Simulation summary

Formula & Symmetry & Case & Method & Remark & Result \\
\hline
α-quartz SiO2 & - & F(O)-P(Si) associate, defect charge of -2 & DFT (r2SCAN) & such values missed their lab check & initial-state O 1s ΔBE referenced to the defect-free host (1 atom, distance to defect center 2.4 Å, algebraic minimum over 2 nonequivalent sites at that distance) -3.04 eV; initial-state O 1s core-level shift (CLS, binding-energy scale) from pristine bulk for one atom in the shell 2.4 Å from the defect center, higher in value of the shell's 2 site classes -1.40 eV; initial-state O 1s core-level shift ΔE_B with respect to the perfect crystal for the atom at 2.6 Å from the defect centre -1.43 eV; initial-state O 1s core-level shift ΔE_B with respect to the perfect crystal for the atom at 3.5 Å from the defect centre -1.40 eV; initial-state O 1s core-level shift ΔE_B with respect to the perfect crystal for the atom at 3.6 Å from the defect centre -2.04 eV; initial-state O 1s ΔBE referenced to the defect-free host (1 atom, distance to defect center 3.7 Å, algebraic minimum over 2 nonequivalent sites at that distance) -2.39 eV \\
monoclinic HfO2 & P2_1/c, No. 14 & Sn(Hf)-N(i) associate, defect charge -1, O site with CN = 3, host d(O–Hf) = 2.04–2.14 Å & DFT (r2SCAN) & such values missed their lab check & initial-state O 1s core-level shift ΔE_B with respect to the perfect crystal for the atom at 1.4 Å from the defect centre 0.63 eV; initial-state O 1s core-level shift ΔE_B with respect to the perfect crystal for the atom at 2.2 Å from the defect centre -0.17 eV; initial-state O 1s core-level shift ΔE_B with respect to the perfect crystal for the atom at 2.5 Å from the defect centre -0.30 eV; initial-state O 1s core-level shift ΔE_B with respect to the perfect crystal for the atom at 2.7 Å from the defect centre -0.10 eV; initial-state O 1s core-level shift ΔE_B with respect to the perfect crystal for the atom at 2.9 Å from the defect centre -0.26 eV; initial-state O 1s core-level shift ΔE_B with respect to the perfect crystal for the atom at 3.1 Å from the defect centre -0.04 eV \\
HfZrO4 & Pc & interstitial H next to interstitial H, polar orthorhombic phase, Hf and Zr in alternate (001) planes, charge -2 & DFT (r2SCAN) & such values missed their lab check & initial-state O 1s ΔBE referenced to the defect-free host (1 atom, distance to defect center 2.0 Å, algebraic minimum over 2 nonequivalent sites at that distance) -0.41 eV; initial-state O 1s core-level shift (CLS, binding-energy scale) from pristine bulk for one atom in the shell 2.0 Å from the defect center, higher in value of the shell's 2 site classes -0.28 eV; initial-state O 1s core-level shift ΔE_B with respect to the perfect crystal for the atom at 2.4 Å from the defect centre -0.18 eV; initial-state O 1s core-level shift ΔE_B with respect to the perfect crystal for the atom at 2.7 Å from the defect centre -0.36 eV; initial-state O 1s core-level shift ΔE_B with respect to the perfect crystal for the atom at 2.8 Å from the defect centre -0.40 eV; initial-state O 1s core-level shift ΔE_B with respect to the perfect crystal for the atom at 2.9 Å from the defect centre -0.44 eV \\